Ti3C [Immm], (0 1 1)-oriented surface by DFT-r2SCAN => vacuum work function 3.51 eV
Cu13Ga2 [C2/m], (0 0 1)-oriented surface by DFT-r2SCAN => vacuum work function 4.52 eV
Dy3Ir7B2 [R-3m], (11-26) surface by DFT-r2SCAN => vacuum work function 4.24 eV
Sm3Mg2Al [P-3m1], (10-10) surface by DFT-r2SCAN => vacuum work function 3.27 eV
Ni2GeP [Pbcm], (2 1 0)-oriented surface, no spin by DFT-r2SCAN => vacuum work function 5.00 eV
ZrNi15Sn4 [P4/mmm], (1 1 5)-oriented surface, no spin by DFT-r2SCAN => vacuum work function 4.68 eV
CuCrSnSe4 [Imma], (011) surface by DFT-r2SCAN => vacuum work function 5.19 eV
CaNiIn5 [P4/mmm], (1 1 3)-oriented surface, no spin by DFT-r2SCAN => vacuum work function 3.78 eV
Ti2NbC3 [Pnma], (2 0 3)-oriented surface by DFT-r2SCAN => vacuum work function 3.91 eV
TiSn2 [Fddd], (1 1 1)-oriented surface by DFT-r2SCAN => vacuum work function 4.07 eV
Fe8Co2Cu [C2/m], (40-3) surface by DFT-r2SCAN => vacuum work function 4.83 eV
Sc4Ru7Ge6 [Im-3m], (2 1 1)-oriented surface by DFT-r2SCAN => vacuum work function 4.10 eV